- RhCl(CO)₂* + BH₂* → Rh(CO)₂* + BH₂Cl* on Rh(111): harmonic transition-state theory on RPBE//rev-vdW-DF2 (remark: a ligand is bound by another atom than usual) log10 of the reverse rate coefficient in s⁻¹ per surface site at 300 °C, for unit coverages of the reacting species 8.5
- loss of one F atom from adsorbed Al(CH₃)₃F to the Al/Ru-terminated RuAl(110) surface, leaving Al(CH₃)₃* and F*: harmonic transition-state theory on optB88-vdW//rev-vdW-DF2 (remark: the same calculation in rev-vdW-DF2 missed its lab check on barriers; only an estimate, as no saddle converged) log10 of the reverse rate coefficient in s⁻¹ per surface site at 300 °C, for unit coverages of the reacting species 9.6
- bond-breaking step CH₃OH* → CH₂OH* + hydrogen adatom on iridium (211) with a preadsorbed CO density of 9.1 nm⁻², 1.09 nm² cell: harmonic transition-state theory on optB88-vdW//rev-vdW-DF2 (remark: the same calculation in rev-vdW-DF2 missed its lab check on clean surfaces' barriers; the layer rearranges into a higher form than its reference, and a lower one may exist) log10 of the reverse rate coefficient in s⁻¹ per surface site at 300 °C, for unit coverages of the reacting species 7.7
- acac* + H₂O* → Hacac* + OH* on Cu(111), Hacac: acetylacetone (enol), acac: acetylacetonate: harmonic transition-state theory on r2SCAN+rVV10//rev-vdW-DF2 (remark: the same calculation in rev-vdW-DF2 missed its lab check on barriers) log10 of the reverse rate coefficient in s⁻¹ per surface site at 300 °C, for unit coverages of the reacting species 11.9
- the reaction Hf(NH3)Cl2* → Hf(NH3)Cl* + Cl* on Hf/N-terminated HfN(100): harmonic transition-state theory on optB88-vdW//rev-vdW-DF2 (remark: the same calculation in rev-vdW-DF2 missed its lab check on barriers; a lower minimum than the products' lies just after the saddle) log10 of the reverse rate coefficient in s⁻¹ per surface site at 300 °C, for unit coverages of the reacting species 10.9
- the reaction BH3* → BH2* + H* on Mo(110) precovered with 2.3 acac per nm², 1.75 nm² cell, acac: acetylacetonate: harmonic transition-state theory on RPBE//rev-vdW-DF2 (remark: the layer rearranges into a higher form than its reference, and a lower one may exist; the layer has a lower arrangement that the search missed; the barrier may be too high, as the path starts above the reactants' lowest state) log10 of the reverse rate coefficient in s⁻¹ per surface site at 300 °C, for unit coverages of the reacting species 10.1
- SiH₂Cl₂(ads) → SiHCl₂(ads) + H(ads) on Si-terminated tetragonal WSi₂(112), CH₃-precovered at 4.8 nm⁻², 1.24 nm² cell: harmonic transition-state theory on r2SCAN+rVV10//rev-vdW-DF2 (remark: the same calculation in rev-vdW-DF2 missed its lab check on clean surfaces' barriers; the surface itself rearranges; the layer rearranges into a higher form than its reference, and a lower one may exist; the saddle is mainly another motion than the bond's breaking) log10 of the reverse rate coefficient in s⁻¹ per surface site at 300 °C, for unit coverages of the reacting species 0.0
- the reaction SiH2Cl2* → SiH2Cl* + Cl* on Ni/Si-terminated NiSi(111) precovered with 1.9 (EtCp) per nm², 1.54 nm² cell: harmonic transition-state theory on r2SCAN+rVV10//rev-vdW-DF2 (remark: the same calculation in rev-vdW-DF2 missed its lab check on clean surfaces' barriers; only an estimate, as no saddle converged) log10 of the reverse rate coefficient in s⁻¹ per surface site at 300 °C, for unit coverages of the reacting species -1.2
- the reaction Ru(Me-amd)* → Ru* + Me-amd* on Ru(10-15) precovered with 13.3 O per nm², 1.35 nm² cell, Me-amd: N,N'-dimethylacetamidinate: harmonic transition-state theory on rev-vdW-DF2 (remark: this method missed its lab check on clean surfaces' barriers; the layer rearranges into a higher form than its reference, and a lower one may exist; the search may have missed a lower arrangement of the layer; no saddle, and the path may rise further; may be too fast, as any rise to the separated fragments isn't counted) log10 of the reverse rate coefficient in s⁻¹ per surface site at 300 °C, for unit coverages of the reacting species 12.6
- reaction H2* → 2 H* on Al-terminated Al3Ti(110) precovered with 21.4 H per nm², 1.4 nm² cell: harmonic transition-state theory on RPBE//rev-vdW-DF2 (remark: the surface itself rearranges; the barrier may be too high, as the path starts above the reactants' lowest state; the layer rearranges into a higher form than its reference, and a lower one may exist; DFT didn't follow the whole path) log10 of the reverse rate coefficient in s⁻¹ per surface site at 300 °C, for unit coverages of the reacting species 2.6
- the reaction Co(tmeda)Cl* + AlH3Cl* → CoH(tmeda)Cl* + AlH2Cl* on Al/Co-terminated CoAl(110), tmeda: tetramethylethylenediamine: harmonic transition-state theory on RPBE//rev-vdW-DF2 (remark: the program warned about an electronic state; only an estimate, as no saddle converged) log10 of the reverse rate coefficient in s⁻¹ per surface site at 300 °C, for unit coverages of the reacting species 3.9
- step in which adsorbed NH₃ and adsorbed F react to give adsorbed NH₂ and adsorbed HF on Pt(111): harmonic transition-state theory on rev-vdW-DF2 (remark: this method missed its lab check on barriers) log10 of the reverse rate coefficient in s⁻¹ per surface site at 300 °C, for unit coverages of the reacting species 7.7